Relaxed structures from a DFT study of a Si dangling bond (backed by two Si and one O) near the interface of HfSiO4 on Si(001)

They can include metastable forms and reference structures, such as a clean host or a free molecule. Learned potentials proposed many of the starting structures, and made any amorphous part.

A reaction's end (ClH4Hf19O88Si123, net moment 1 μB), relaxed in r2SCAN:
235
Lattice="10.8885 0 0 0 10.8885 0 -1.2979 0.0441 32.6726" pbc="T T T"
O 3.584 6.847 0.049
O 9.239 1.47 0.132
O 1.191 3.976 0.052
Si 0.24 5.266 0.439
Si 4.82 5.808 0.424
Si 5.623 10.285 0.432
Si 8.096 2.539 0.623
Si 7.426 8.692 0.609
Si 10.345 0.386 0.668
Si 2.27 2.926 0.732
Si 2.55 7.959 0.716
Si 6.465 1.285 1.746
Si 9.313 4.23 1.712
Si 6.439 6.919 1.777
Si 3.831 9.576 1.833
Si 3.83 4.195 1.889
Si 9.181 9.615 1.863
Si 1.029 1.456 2.025
Si 1.09 6.77 2.044
Si 5.176 2.732 3.132
Si 7.873 5.537 3.069
Si 2.453 0.042 3.209
Si 10.545 8.22 3.203
Si 7.842 0.075 3.254
Si 10.564 2.894 3.264
Si 5.109 8.199 3.259
Si 2.49 5.475 3.367
Si 6.541 4.141 4.478
Si 9.169 6.872 4.543
Si 1.06 9.578 4.549
Si 3.785 1.438 4.554
Si 9.202 1.48 4.575
Si 6.478 9.59 4.591
Si 1.057 4.154 4.66
Si 3.8 6.882 4.674
Si 5.124 0.079 5.933
Si 10.588 0.09 5.891
Si 7.856 2.825 5.93
Si 5.192 5.486 5.919
Si 10.554 5.544 5.934
Si 7.836 8.231 5.933
Si 2.419 2.765 5.955
Si 2.401 8.251 5.963
Si 9.215 9.617 7.249
Si 1.043 1.42 7.308
Si 6.489 1.453 7.274
Si 3.788 4.156 7.272
Si 9.213 4.176 7.307
Si 1.024 6.895 7.295
Si 6.498 6.871 7.313
Si 3.762 9.621 7.314
Si 7.852 0.082 8.616
Si 5.139 2.811 8.634
Si 2.406 5.524 8.618
Si -0.331 8.266 8.627
Si 2.401 0.08 8.679
Si -0.314 2.804 8.661
Si 7.864 5.536 8.674
Si 5.116 8.241 8.666
Si 9.178 1.446 10.001
Si 3.783 1.468 9.995
Si 1.067 4.178 10.009
Si 6.473 4.182 10.004
Si 3.724 6.884 10.018
Si 9.223 6.916 10.014
Si 1.016 9.598 10.006
Si 6.506 9.614 10.004
Si -0.347 0.073 11.339
Si 5.139 0.108 11.342
Si 2.458 2.841 11.364
Si 7.814 2.819 11.36
Si 5.103 5.533 11.365
Si -0.297 5.558 11.359
Si 2.344 8.234 11.386
Si 7.856 8.252 11.384
Si 1.06 1.444 12.611
Si 3.754 9.627 12.649
Si 6.434 1.492 12.75
Si 9.2 4.201 12.664
Si 6.466 6.882 12.717
Si 3.794 4.194 12.797
Si 1.005 6.885 12.82
Si 9.202 9.624 12.753
Si -0.265 2.832 13.914
Si 2.394 0.096 13.983
Si 5.109 8.303 14.025
Si 7.828 0.138 14.052
Si 7.796 5.477 14.064
Si 5.11 2.821 14.221
Si 2.438 5.555 14.169
Si -0.392 8.252 14.186
Si 9.274 1.513 15.262
Si 6.376 9.752 15.347
Si 1.032 4.12 15.394
Si 1.116 9.623 15.401
Si 3.602 1.463 15.479
Si 9.004 6.9 15.483
Si 3.845 6.959 15.489
Si 6.559 4.122 15.597
Si -0.178 0.254 16.581
Si -0.536 5.354 16.568
Si 5.491 5.878 16.747
Si 8.335 2.992 16.811
Si 2.726 8.578 16.795
Si 4.855 10.87 16.76
Si 1.964 2.511 16.872
O 9.378 4.204 17.217
O 0.834 1.353 17.339
Si 7.414 7.156 17.299
O 3.855 9.684 17.456
H 9.934 10.406 17.603
O 0.282 6.214 17.673
H 4.925 5.4 18.03
O 5.378 0.823 18.076
O 8.226 2.064 18.122
Cl 7.238 9.108 18.119
O 2.12 8.211 18.271
O 2.387 2.978 18.362
O 7.885 6.445 18.678
Hf 0.648 7.111 19.338
O 3.209 0.601 19.617
Si 4.846 0.957 19.597
O -0.278 0.379 19.829
O 9.935 8.48 19.783
Hf 3.238 9.371 19.888
Hf 8.899 1.687 19.961
Hf 1.598 2.062 19.991
O 4.246 7.708 20.038
O 5.166 2.393 20.245
O -0.033 3.182 20.243
O 10.036 5.822 20.206
O 2.082 6.18 20.234
O 7.586 0.332 20.319
O 4.47 5.007 20.274
O 1.303 9.136 20.353
O 8.422 3.604 20.499
Hf 8.348 7.138 20.479
Si -0.202 9.774 20.503
O 5.266 10.493 20.457
Si 3.628 6.338 20.695
Si 9.82 4.311 20.845
Si 4.334 3.578 21.022
O 2.788 3.138 21.084
O 7.636 8.894 21.296
Si 6.681 10.295 21.441
O 7.106 6.148 21.762
O 1.428 0.901 21.879
O 3.211 9.715 22.042
O 9.376 1.598 22.111
O -0.589 9.839 22.069
O 3.673 6.571 22.275
O 9.984 4.616 22.442
O 9.336 7.268 22.444
O 4.952 3.829 22.533
O 5.767 9.193 22.619
Si 2.703 0.244 22.709
O 6.958 0.505 22.66
O 3.865 1.305 22.924
Si 8.061 1.609 23.125
Hf 7.359 7.95 23.238
Hf -0.147 0.336 23.309
Si 9.692 5.947 23.337
Hf 4.164 8.15 23.346
O 7.388 3.051 23.392
Hf 6.603 4.966 23.407
O 5.75 6.923 23.947
O 2.113 7.951 24.04
O 1.883 10.85 24.094
Hf 4.569 2.635 24.217
O 8.28 5.825 24.168
O 0.084 6.123 24.279
O 8.948 0.941 24.353
O 7.863 9.102 24.689
Si 1.394 6.785 24.926
O 5.684 1.27 25.032
O -0.198 9.973 24.963
O 5.631 4.325 25.2
O 2.51 5.64 25.233
O 4.001 9.203 25.178
O 3.008 3.071 25.348
Hf 1.779 9.411 25.737
Hf 8.899 10.286 25.805
Si 2.552 4.358 26.223
O 1.028 7.652 26.243
Si 5.941 1.068 26.593
Si 4.557 9.252 26.703
O 7.481 0.651 26.912
O -1.028 1.172 26.941
O 1.084 4.279 26.934
O 5.68 8.147 27.075
O 5.092 10.708 27.115
Hf 5.73 4.391 27.245
O 1.242 10.638 27.209
O 5.673 2.461 27.329
O 9.01 9.14 27.413
O 3.606 4.568 27.466
O 3.186 9.087 27.534
O 7.647 4.715 27.743
Si 0.238 0.779 27.809
O 1.153 2.021 28.396
Si 5.82 7.641 28.635
Hf 8.434 1.099 28.671
O 5.198 6.138 28.653
Hf 0.621 4.101 28.782
O 9.593 3.211 28.886
Si 8.491 8.884 28.912
Si 8.672 4.604 28.99
O 7.402 7.672 29.018
O 3.546 0.845 29.062
O -0.898 5.616 29.059
O -0.565 0.3 29.17
O 5.278 3.807 29.533
O 7.862 10.269 29.457
Si 2.324 1.7 29.585
O 1.644 5.725 29.636
O 4.925 8.561 29.597
Hf 3.694 5.045 29.703
Hf 3.367 9.775 29.657
O 7.206 2.075 29.791
O -1.068 8.516 29.829
O 2.425 3.312 29.903
O 1.629 8.786 29.927
O 7.749 4.555 30.334
Si 6.573 3.403 30.424
Hf 0.203 7.034 30.395
O 1.581 0.692 30.623
Hf 0.206 10.12 30.745
O 3.985 5.405 31.59
O 3.856 10.281 31.552
O -0.949 6.137 31.709
H 6.551 8.334 31.912
O 6.107 3.215 31.951
O -1.052 10.829 32.025
O 0.4 8.457 32.056
H 1.681 2.269 32.317

A reaction's end (ClH4Hf19O88Si123, net moment 1 μB), relaxed in r2SCAN:
235
Lattice="10.8885 0 0 0 10.8885 0 -1.2979 0.0441 32.6726" pbc="T T T"
O 1.197 3.944 0.047
O 9.241 1.439 0.127
O 3.588 6.82 0.057
Si 0.246 5.233 0.44
Si 4.824 5.78 0.427
Si 5.628 10.255 0.432
Si 8.101 2.51 0.622
Si 7.43 8.658 0.606
Si 10.346 0.358 0.676
Si 2.274 2.893 0.73
Si 2.551 7.931 0.717
Si 6.474 1.249 1.749
Si 9.322 4.194 1.714
Si 6.447 6.885 1.778
Si 3.84 9.542 1.836
Si 3.838 4.159 1.887
Si 9.185 9.579 1.864
Si 1.036 1.425 2.029
Si 1.098 6.734 2.045
Si 5.184 2.695 3.133
Si 7.882 5.5 3.07
Si 2.461 0.007 3.21
Si 10.552 8.182 3.203
Si 7.848 0.035 3.259
Si 10.572 2.86 3.27
Si 5.119 8.163 3.263
Si 2.499 5.437 3.367
Si 6.554 4.098 4.477
Si 9.182 6.829 4.546
Si 1.072 9.536 4.547
Si 3.797 1.396 4.558
Si 9.213 1.439 4.577
Si 6.491 9.546 4.601
Si 1.07 4.115 4.666
Si 3.813 6.84 4.675
Si 5.135 0.036 5.94
Si 10.601 0.047 5.886
Si 7.867 2.781 5.933
Si 5.207 5.44 5.918
Si 10.566 5.502 5.941
Si 7.852 8.18 5.943
Si 2.432 2.722 5.959
Si 2.413 8.208 5.964
Si 9.238 9.571 7.25
Si 1.056 1.37 7.306
Si 6.505 1.406 7.28
Si 3.81 4.107 7.274
Si 9.227 4.127 7.312
Si 6.516 6.811 7.321
Si 1.041 6.85 7.3
Si 3.775 9.572 7.321
Si 7.871 0.028 8.615
Si 5.155 2.762 8.643
Si 2.43 5.475 8.615
Si -0.307 8.226 8.635
Si 2.41 0.032 8.683
Si -0.302 2.748 8.66
Si 7.877 5.471 8.693
Si 5.138 8.187 8.665
Si 3.798 1.413 9.997
Si 9.195 1.384 10.005
Si 1.091 4.12 9.993
Si 6.495 4.105 10.039
Si 3.755 6.826 10.018
Si 9.237 6.876 10.007
Si 1.043 9.55 10.029
Si 6.527 9.559 10.002
Si 5.16 0.049 11.335
Si -0.272 5.508 11.318
Si -0.338 0.021 11.359
Si 7.824 2.711 11.396
Si 2.474 2.786 11.364
Si 5.128 5.48 11.381
Si 2.399 8.188 11.392
Si 7.872 8.203 11.394
Si 1.081 1.389 12.62
Si 9.229 4.143 12.612
Si 6.484 6.84 12.738
Si 3.819 9.568 12.677
Si 6.451 1.358 12.812
Si 3.82 4.126 12.8
Si 1.044 6.825 12.771
Si 9.208 9.574 12.78
Si -0.245 2.806 13.886
Si 2.443 0.05 13.974
Si 7.838 5.405 14.018
Si 2.465 5.518 14.14
Si -0.363 8.16 14.131
Si 5.155 8.259 14.107
Si 5.13 2.745 14.23
Si 7.802 10.869 14.176
Si 9.176 1.574 15.146
Si 1.036 4.132 15.35
Si 1.22 9.459 15.309
Si 9.042 6.836 15.425
Si 3.623 1.39 15.503
Si 3.883 6.85 15.509
Si 6.603 4.065 15.556
Si 6.482 9.499 15.668
Si -0.524 5.335 16.568
Si 5.62 5.854 16.698
Si 1.885 2.481 16.776
Si 8.352 2.976 16.8
Si 2.774 8.453 16.817
Si 4.86 10.797 16.824
O 0.557 1.462 16.872
Si 7.287 7.546 16.898
Si 0.364 10.74 16.982
O 9.375 4.202 17.227
Cl 9.323 10.14 17.404
O 3.827 9.627 17.53
O 0.282 6.193 17.683
O 5.321 0.813 18.119
O 8.178 2.1 18.131
H 5.193 5.492 18.072
H 1.145 10.376 18.181
O 2.158 2.799 18.338
O 2.118 8.113 18.283
O 7.622 7.532 18.511
Hf 0.592 7.139 19.337
Si 4.779 0.996 19.629
O 3.149 0.651 19.685
O 9.933 8.53 19.849
O -0.292 0.452 19.898
Hf 3.194 9.412 19.878
Hf 8.837 1.725 19.968
O 9.807 5.87 20.042
Hf 1.509 2.107 20.105
O 4.153 7.737 20.125
O 5.1 2.449 20.237
O -0.127 3.258 20.215
O 7.512 0.39 20.317
O 4.369 5.056 20.267
O 1.957 6.208 20.334
Hf 8.243 7.286 20.38
O 1.286 9.177 20.363
O 8.308 3.627 20.496
O 5.21 10.529 20.48
Si -0.209 9.826 20.554
Si 9.694 4.384 20.772
Si 3.522 6.362 20.756
Si 4.281 3.631 21.027
O 2.73 3.212 21.116
O 7.605 8.987 21.286
Si 6.624 10.359 21.456
O 7.055 6.22 21.681
O 1.397 0.958 21.95
O 9.34 1.649 22.129
O 3.173 9.759 22.072
O -0.59 9.894 22.117
O 9.941 4.73 22.344
O 3.612 6.558 22.338
O 9.29 7.363 22.382
O 4.93 3.879 22.519
O 5.739 9.242 22.618
O 6.917 0.567 22.669
Si 2.686 0.285 22.755
O 3.849 1.354 22.934
Si 8.026 1.663 23.141
Hf 7.345 8.005 23.214
Si 9.656 6.043 23.261
Hf 4.129 8.189 23.332
Hf -0.173 0.395 23.36
O 7.342 3.102 23.404
Hf 6.565 5.04 23.357
O 5.735 6.962 23.913
O 2.085 7.994 24.045
O 8.248 5.909 24.098
O 1.872 10.895 24.144
Hf 4.595 2.676 24.219
O 0.045 6.187 24.213
O 8.908 0.989 24.375
O 7.838 9.142 24.68
Si 1.352 6.815 24.904
O 5.678 1.281 25.033
O -0.225 10.018 24.99
O 5.626 4.38 25.186
O 2.451 5.657 25.216
O 3.995 9.208 25.171
O 3.022 3.105 25.336
Hf 1.762 9.423 25.756
Hf 8.864 10.317 25.818
Si 2.534 4.382 26.211
O 0.981 7.668 26.23
Si 5.915 1.087 26.598
Si 4.55 9.255 26.696
O 7.456 0.686 26.934
O 1.071 4.27 26.931
O -1.044 1.173 26.959
O 5.67 8.148 27.07
O 5.084 10.711 27.11
Hf 5.714 4.417 27.229
O 5.618 2.487 27.31
O 1.216 10.616 27.253
O 8.98 9.164 27.42
O 3.589 4.608 27.453
O 3.175 9.089 27.521
O 7.633 4.711 27.74
Si 0.217 0.773 27.832
O 1.139 2.017 28.399
Si 5.809 7.646 28.633
Hf 8.416 1.101 28.692
O 5.194 6.141 28.654
Hf 0.606 4.096 28.779
O 9.576 3.207 28.895
Si 8.476 8.891 28.921
Si 8.654 4.601 28.991
O 7.39 7.676 29.02
O 3.547 0.85 29.054
O -0.915 5.612 29.055
O -0.584 0.307 29.197
O 5.256 3.809 29.539
O 7.845 10.27 29.479
Si 2.321 1.698 29.578
O 1.626 5.718 29.635
O 4.911 8.567 29.589
Hf 3.681 5.047 29.699
Hf 3.354 9.782 29.657
O 7.177 2.078 29.79
O -1.078 8.513 29.828
O 2.415 3.31 29.896
O 1.625 8.774 29.926
O 7.729 4.556 30.333
Si 6.551 3.406 30.429
Hf 0.187 7.021 30.394
O 1.59 0.67 30.607
Hf 0.206 10.104 30.746
O 3.982 5.39 31.586
O 3.854 10.269 31.552
O -0.951 6.108 31.71
H 6.555 8.298 31.91
O 6.105 3.201 31.96
O -1.041 10.801 32.038
O 0.401 8.43 32.056
H 1.682 2.232 32.315

A reaction's end (ClH4Hf19O88Si123, net moment 1 μB), relaxed in r2SCAN:
235
Lattice="10.8885 0 0 0 10.8885 0 -1.2979 0.0441 32.6726" pbc="T T T"
O 9.243 1.455 0.133
O 1.208 3.962 0.056
O 3.59 6.834 0.061
Si 4.823 5.793 0.444
Si 5.63 10.267 0.446
Si 0.247 5.242 0.46
Si 8.1 2.521 0.634
Si 7.435 8.673 0.62
Si 10.347 0.373 0.688
Si 2.281 2.908 0.744
Si 2.552 7.942 0.729
Si 9.324 4.205 1.729
Si 6.479 1.26 1.766
Si 6.452 6.898 1.792
Si 3.843 9.554 1.848
Si 3.843 4.172 1.906
Si 9.191 9.594 1.879
Si 1.042 1.438 2.04
Si 1.103 6.747 2.061
Si 7.889 5.515 3.087
Si 2.469 0.023 3.225
Si 5.193 2.71 3.151
Si 10.561 8.199 3.22
Si 7.857 0.05 3.278
Si 10.58 2.872 3.285
Si 5.126 8.177 3.278
Si 2.506 5.453 3.387
Si 6.565 4.113 4.497
Si 3.807 1.411 4.575
Si 9.225 1.453 4.597
Si 9.192 6.845 4.564
Si 1.084 9.551 4.565
Si 6.5 9.559 4.619
Si 1.079 4.127 4.684
Si 3.824 6.855 4.695
Si 10.617 0.062 5.909
Si 5.22 5.457 5.939
Si 5.148 0.052 5.959
Si 2.445 2.737 5.98
Si 7.88 2.797 5.952
Si 10.577 5.518 5.959
Si 2.426 8.226 5.985
Si 7.864 8.197 5.962
Si 1.075 1.383 7.333
Si 6.52 1.422 7.3
Si 3.824 4.123 7.295
Si 9.241 4.144 7.333
Si 6.532 6.828 7.344
Si 1.055 6.866 7.319
Si 3.791 9.588 7.342
Si 9.253 9.585 7.27
Si 7.89 0.047 8.633
Si 2.446 5.495 8.634
Si 2.432 0.046 8.711
Si -0.282 2.768 8.68
Si 5.174 2.78 8.663
Si 7.894 5.489 8.716
Si -0.293 8.239 8.656
Si 5.157 8.206 8.687
Si 3.823 1.432 10.022
Si 9.216 1.403 10.023
Si 1.109 4.14 10.013
Si 3.775 6.843 10.038
Si 9.255 6.89 10.036
Si 1.062 9.557 10.05
Si 6.552 9.577 10.022
Si 6.511 4.126 10.062
Si -0.247 5.527 11.343
Si -0.313 0.038 11.366
Si 5.192 0.069 11.353
Si 7.851 2.738 11.408
Si 2.498 2.812 11.375
Si 5.145 5.502 11.405
Si 2.418 8.193 11.412
Si 7.886 8.216 11.415
Si 1.108 1.412 12.618
Si 9.248 4.172 12.634
Si 3.839 9.587 12.675
Si 6.476 1.393 12.824
Si 3.833 4.149 12.825
Si 1.079 6.822 12.809
Si 6.496 6.861 12.769
Si 9.235 9.588 12.785
Si 2.478 0.081 13.946
Si -0.216 2.828 13.868
Si 7.855 5.431 14.029
Si -0.309 8.194 14.129
Si 5.151 8.275 14.097
Si 5.155 2.774 14.237
Si 2.475 5.504 14.196
Si 7.837 10.905 14.161
Si 9.282 1.549 15.191
Si 1.214 9.571 15.311
Si 1.062 4.059 15.405
Si 9.11 6.841 15.409
Si 3.658 1.406 15.496
Si 3.864 6.91 15.537
Si 6.622 4.094 15.573
Si 6.488 9.541 15.615
Si -0.084 0.278 16.322
Si -0.5 5.307 16.559
Si 5.644 5.905 16.698
Si 7.295 7.596 16.718
Si 8.364 2.984 16.783
Si 2.739 8.548 16.793
Si 4.884 10.816 16.807
Si 1.987 2.443 16.856
O 0.849 1.26 17.278
O 9.367 4.214 17.25
O 3.842 9.658 17.535
Cl 9.555 9.918 17.466
O 0.294 6.176 17.686
O 5.354 0.816 18.119
O 8.223 2.051 18.093
H 5.282 5.581 18.102
O 2.076 8.208 18.266
O 2.323 2.928 18.37
O 7.566 7.89 18.482
H 7.67 8.854 18.589
Hf 0.595 7.166 19.294
O 3.146 0.63 19.645
Si 4.776 0.987 19.613
Hf 3.195 9.396 19.841
O -0.293 0.418 19.881
Hf 8.844 1.672 19.933
O 9.913 8.484 19.91
Hf 1.517 2.08 20.006
O 9.765 5.833 20.016
O 4.149 7.714 20.099
O -0.129 3.227 20.167
O 7.542 0.296 20.28
O 5.09 2.426 20.257
O 4.342 5.028 20.276
O 1.941 6.221 20.302
O 1.281 9.191 20.337
O 8.303 3.574 20.467
Hf 8.27 7.204 20.502
O 5.205 10.518 20.471
Si -0.214 9.811 20.557
Si 9.688 4.332 20.738
Si 3.505 6.349 20.737
Si 4.243 3.6 21.032
O 2.7 3.16 21.111
O 7.567 8.931 21.29
Si 6.616 10.336 21.445
O 7.036 6.168 21.683
O 1.382 0.934 21.916
O 9.337 1.627 22.105
O 3.162 9.739 22.055
O -0.603 9.867 22.121
O 9.928 4.701 22.313
O 3.587 6.555 22.32
O 9.258 7.316 22.375
O 4.892 3.855 22.533
O 6.908 0.571 22.628
O 5.723 9.24 22.633
Si 2.661 0.266 22.727
O 3.827 1.328 22.932
Si 8.024 1.654 23.115
Hf -0.181 0.386 23.342
Si 9.634 5.987 23.261
Hf 7.293 7.996 23.254
Hf 4.085 8.185 23.319
O 7.361 3.103 23.377
Hf 6.529 4.99 23.394
O 5.701 6.947 23.915
O 2.053 7.979 24.03
O 8.227 5.875 24.096
O 1.854 10.874 24.122
Hf 4.525 2.654 24.227
O 0.023 6.165 24.201
O 8.892 0.981 24.355
O 7.818 9.139 24.69
Si 1.326 6.804 24.897
O 5.667 1.298 25.023
O -0.243 10.017 24.983
O 5.6 4.354 25.189
O 2.424 5.647 25.215
O 3.965 9.187 25.165
O 2.967 3.093 25.353
Hf 1.739 9.418 25.752
Hf 8.856 10.326 25.821
Si 2.501 4.382 26.226
O 0.949 7.662 26.217
Si 5.899 1.085 26.589
Si 4.522 9.245 26.691
O 7.439 0.688 26.931
O 1.042 4.285 26.948
O -1.061 1.173 26.956
O 5.646 8.141 27.065
O 5.062 10.706 27.079
O 1.199 10.628 27.232
O 5.589 2.475 27.314
Hf 5.689 4.404 27.253
O 8.97 9.168 27.417
O 3.568 4.608 27.455
O 3.148 9.089 27.517
O 7.612 4.703 27.745
Si 0.203 0.778 27.83
O 1.126 2.021 28.4
Si 5.793 7.645 28.63
Hf 8.401 1.101 28.695
O 5.175 6.14 28.66
Hf 0.587 4.098 28.799
O 9.558 3.204 28.9
Si 8.466 8.89 28.92
Si 8.637 4.599 28.997
O 7.377 7.676 29.007
O 3.534 0.85 29.05
O -0.933 5.609 29.064
O -0.596 0.306 29.193
O 5.243 3.81 29.538
O 7.831 10.268 29.474
Si 2.31 1.7 29.578
O 4.9 8.573 29.582
Hf 3.663 5.052 29.72
O 1.611 5.719 29.65
Hf 3.345 9.788 29.678
O 7.158 2.079 29.788
O -1.091 8.514 29.831
O 2.405 3.311 29.9
O 1.616 8.781 29.931
O 7.712 4.556 30.337
Si 6.536 3.405 30.437
Hf 0.175 7.027 30.414
O 1.581 0.671 30.608
Hf 0.193 10.109 30.754
O 3.975 5.395 31.597
O 3.854 10.276 31.561
O -0.961 6.115 31.724
H 6.559 8.315 31.922
O 6.095 3.202 31.966
O -1.049 10.815 32.041
O 0.396 8.438 32.064
H 1.689 2.251 32.325

A reaction's end (ClH4Hf19O88Si123, net moment 1 μB), relaxed in r2SCAN under constraints:
235
Lattice="10.8885 0 0 0 10.8885 0 -1.2979 0.0441 32.6726" pbc="T T T"
O 9.251 1.445 0.132
O 1.216 3.953 0.053
O 3.6 6.83 0.063
Si 4.832 5.786 0.432
Si 5.635 10.258 0.434
Si 0.257 5.235 0.45
Si 8.108 2.514 0.627
Si 7.441 8.664 0.612
Si 10.354 0.363 0.683
Si 2.289 2.899 0.739
Si 2.557 7.938 0.717
Si 9.335 4.194 1.724
Si 6.488 1.25 1.758
Si 6.461 6.887 1.783
Si 3.85 9.544 1.841
Si 3.853 4.164 1.897
Si 9.197 9.582 1.873
Si 1.05 1.427 2.034
Si 1.112 6.739 2.053
Si 5.201 2.699 3.143
Si 7.898 5.504 3.079
Si 2.477 0.012 3.219
Si 10.568 8.188 3.213
Si 7.865 0.039 3.271
Si 10.589 2.86 3.281
Si 5.134 8.165 3.269
Si 2.515 5.443 3.378
Si 6.574 4.101 4.489
Si 3.817 1.399 4.567
Si 9.235 1.438 4.594
Si 9.201 6.832 4.556
Si 1.092 9.539 4.56
Si 6.509 9.545 4.61
Si 1.09 4.115 4.676
Si 3.834 6.841 4.689
Si 5.157 0.037 5.95
Si 10.627 0.047 5.909
Si 7.888 2.784 5.946
Si 5.229 5.442 5.934
Si 2.455 2.724 5.973
Si 10.586 5.504 5.95
Si 2.435 8.211 5.978
Si 7.873 8.182 5.954
Si 1.089 1.371 7.33
Si 6.528 1.406 7.292
Si 3.834 4.107 7.292
Si 9.252 4.129 7.325
Si 6.544 6.812 7.339
Si 1.063 6.85 7.312
Si 3.802 9.574 7.334
Si 9.261 9.565 7.268
Si 7.898 0.031 8.627
Si 2.453 5.479 8.63
Si 2.447 0.03 8.711
Si -0.271 2.756 8.676
Si 5.181 2.757 8.662
Si 7.906 5.471 8.713
Si -0.284 8.218 8.657
Si 5.167 8.191 8.68
Si 3.838 1.411 10.035
Si 9.233 1.383 10.014
Si 1.119 4.125 10.017
Si 3.781 6.83 10.029
Si 9.269 6.863 10.042
Si 1.069 9.543 10.045
Si 6.559 9.563 10.017
Si 6.527 4.098 10.054
Si -0.3 0.025 11.372
Si 5.208 0.045 11.377
Si 7.871 2.708 11.408
Si 2.495 2.785 11.387
Si -0.235 5.502 11.371
Si 5.152 5.477 11.382
Si 2.425 8.185 11.411
Si 7.905 8.212 11.409
Si 1.103 1.394 12.655
Si 9.27 4.117 12.658
Si 6.496 6.851 12.726
Si 3.828 9.576 12.695
Si 6.528 1.353 12.842
Si 3.844 4.13 12.809
Si 1.086 6.831 12.821
Si 9.247 9.586 12.795
Si 2.457 0.056 14.016
Si -0.235 2.757 13.971
Si 7.859 5.422 13.992
Si 5.169 8.263 14.093
Si 5.174 2.744 14.206
Si 2.49 5.491 14.185
Si -0.297 8.219 14.162
Si 7.889 10.879 14.237
Si 9.359 1.441 15.391
Si 1.093 4.058 15.415
Si 9.116 6.824 15.377
Si 1.179 9.585 15.434
Si 3.713 1.391 15.507
Si 6.623 4.083 15.513
Si 3.886 6.88 15.52
Si 6.522 9.479 15.65
Si -0.474 5.327 16.553
Si -0.009 0.247 16.689
Si 5.619 5.827 16.698
Si 7.292 7.493 16.747
Si 8.34 3.028 16.799
Si 2.768 8.51 16.819
Si 4.925 10.778 16.829
Si 2.119 2.526 16.902
O 9.373 4.251 17.218
O 1.02 1.356 17.441
O 3.864 9.634 17.539
O 0.3 6.221 17.664
Cl 8.271 10.279 17.789
O 5.358 0.809 18.122
H 5.259 5.481 18.096
O 8.046 2.282 18.179
O 2.129 8.155 18.287
O 2.474 3.068 18.389
O 7.641 7.685 18.446
H 7.94 8.702 18.403
Hf 0.591 7.183 19.304
O 3.151 0.643 19.616
Si 4.79 0.99 19.617
O -0.357 0.449 19.81
O 9.899 8.524 19.809
Hf 8.779 1.721 19.932
Hf 1.525 2.099 19.919
Hf 3.201 9.408 19.869
O 9.789 5.87 20.019
O -0.114 3.258 20.125
O 4.145 7.722 20.144
O 5.082 2.438 20.248
O 4.319 5.041 20.271
O 1.92 6.245 20.343
O 1.257 9.237 20.277
O 7.398 0.493 20.404
O 8.325 3.631 20.528
Hf 8.259 7.242 20.472
Si -0.247 9.848 20.482
O 5.169 10.511 20.488
Si 9.727 4.366 20.741
Si 3.489 6.354 20.762
Si 4.22 3.605 21.012
O 2.681 3.154 21.09
O 7.562 8.987 21.266
Si 6.577 10.365 21.49
O 7.026 6.21 21.667
O 1.368 0.94 21.858
O 3.135 9.738 22.047
O 9.317 1.632 22.098
O -0.623 9.887 22.052
O 9.999 4.736 22.311
O 3.578 6.537 22.348
O 9.262 7.341 22.359
O 4.879 3.866 22.512
O 5.703 9.234 22.63
Si 2.641 0.286 22.69
O 6.909 0.512 22.75
O 3.82 1.333 22.902
Si 8.015 1.649 23.128
Si 9.645 6.014 23.247
Hf 7.292 8.004 23.232
Hf -0.193 0.389 23.293
Hf 4.077 8.18 23.323
O 7.334 3.095 23.371
Hf 6.524 4.999 23.362
O 5.704 6.953 23.91
O 2.043 7.995 24.025
O 8.226 5.874 24.059
O 1.836 10.903 24.087
Hf 4.514 2.663 24.2
O 0.002 6.204 24.227
O 8.919 1.006 24.36
O 7.826 9.129 24.683
Si 1.319 6.826 24.906
O -0.244 10.015 24.947
O 5.627 1.308 25.03
O 5.598 4.362 25.172
O 2.418 5.669 25.22
O 3.953 9.203 25.163
O 2.963 3.112 25.332
Hf 1.73 9.445 25.724
Hf 8.861 10.331 25.797
Si 2.5 4.393 26.215
O 0.959 7.691 26.225
Si 5.892 1.093 26.587
Si 4.515 9.257 26.689
O 7.436 0.691 26.909
O 1.042 4.29 26.942
O -1.065 1.184 26.951
O 5.636 8.146 27.055
O 5.063 10.712 27.089
Hf 5.693 4.412 27.227
O 1.199 10.648 27.211
O 5.606 2.485 27.32
O 3.57 4.607 27.446
O 8.979 9.183 27.405
O 3.147 9.104 27.523
O 7.613 4.714 27.733
Si 0.2 0.789 27.821
O 1.124 2.026 28.398
O 5.179 6.14 28.646
Si 5.793 7.647 28.616
Hf 8.396 1.103 28.675
Hf 0.587 4.102 28.791
O 9.558 3.213 28.889
Si 8.466 8.897 28.902
Si 8.636 4.606 28.984
O 7.378 7.681 28.986
O 3.532 0.853 29.051
O -0.934 5.618 29.056
O -0.597 0.309 29.183
O 5.242 3.81 29.541
O 7.828 10.272 29.461
Si 2.307 1.703 29.576
O 1.612 5.724 29.643
O 4.901 8.569 29.579
Hf 3.669 5.051 29.704
Hf 3.346 9.785 29.66
O 7.166 2.081 29.784
O -1.094 8.517 29.821
O 2.403 3.315 29.897
O 1.613 8.783 29.92
O 7.712 4.562 30.326
Si 6.54 3.407 30.429
Hf 0.172 7.027 30.397
O 1.575 0.676 30.605
Hf 0.193 10.109 30.738
O 3.981 5.394 31.587
O 3.855 10.273 31.554
O -0.954 6.109 31.717
H 6.569 8.304 31.915
O 6.107 3.201 31.963
O -1.044 10.803 32.039
O 0.403 8.433 32.054
H 1.7 2.239 32.324
